Computed values

Calculations on HfZnBi (#139) with DFT-PBEsol yield an E_form of -0.19 eV per atom.
With MS-PBEl, we obtain for C28H14O6 (#14) a calculated E_g of 0.53 eV.
With PBEsol+SOC, we obtain for AlCo3 (#221) a magnetic moment of 0.94 μB per atom.
With MACE-MPA-0 (machine-learned potential), we obtain for TiGeO4 (#14) an E_form of -2.46 eV per atom.
Calculations on MgCd7SeTe7 (Pmm2) with SevenNet-0 (machine-learned potential) yield a G_VRH of 10.42 GPa, an aggregate Young's modulus Y (VRH) of 28.44 GPa, a ν_VRH of 0.365, an aggregate compressional wave velocity V_P of 3.054 km s⁻¹, a shear sound speed (polycrystalline) of 1.407 km s⁻¹ and a Debye temperature (elastic) of 144.0 K.
Calculations on PdCuIn2 (P-6m2) with DFT-HSE06 (remark: doubtful) yield an avg. Fermi velocity v_F of 8.820 10⁵ m/s.
Calculations on Mn2Zn5Ga (#55) with BLYP yield a mean density of states in a window of roughly ±0.4 eV centred on E_F of 0.469 states/eV per atom, a near-E_F spin polarization of -18.79 % and a largest local magnetic moment (spin contribution) of 2.910 μB.
With DFT-PBEsol, we obtain for LaCN2Cl (#11) a static ε_r of 13.9.
Calculations on DyCuPb (#93) with HISS (remark: doubtful: the cells may be in different spin or electronic states, so their differences needn't come from the stated change) yield a mean density of states in a window of roughly ±0.4 eV centred on E_F of 0.460 states/eV per atom, a near-E_F spin polarization of 13.69 % and a largest local magnetic moment (spin contribution) of 5.184 μB.
Calculations on NbCu2 (P6/mmm) with DFT (LDA) yield a mean density of states in a window of roughly ±0.2 eV centred on E_F of 0.297 states/eV per atom and an avg. Fermi velocity v_F of 5.630 10⁵ m/s.
Calculations on Y2OsPt3Si4 (P-4m2) with WC yield a mean density of states in a window of roughly ±0.2 eV centred on E_F of 0.324 states/eV per atom.
With DFT-r2SCAN, we obtain for Ni2AuIn (#123) a Debye temperature (elastic) of 312.6 K.
With PET-MAD-S 1.6 (machine-learned potential), we obtain for Lu6Se5 (#12) a G_VRH of 48.11 GPa, an aggregate Young's modulus Y (VRH) of 120.1 GPa, a ν_VRH of 0.248, an aggregate compressional wave velocity V_P of 3.921 km s⁻¹, a shear sound speed (polycrystalline) of 2.270 km s⁻¹ and a Debye temperature (elastic) of 262.4 K.
With PBEsol+DMFT, we obtain for CrFBr2 (Immm) (on the lattice of CrFCl2) a maximum long-time d-shell magnetic moment in the paramagnetic phase of 3.036 μB and a largest instantaneous d-electron local moment of 3.191 μB.
Calculations on CaCoNiGa2 (#131) (on the lattice of CaCoNiSi2) with HSE12 yield a calculated E_g of 0.00 eV.
With DFT-r2SCAN, we obtain for TaFeNi2 (#38) a calculated E_g of 0.00 eV.